Simulation summary

CuGaI2Br2 (C2/m) by LDA (remark: doubtful: it includes the strain energy of another functional's geometry) → mixing enthalpy with respect to C2/m CuGaBr4 and C2/m CuGaI4 5.168 meV/atom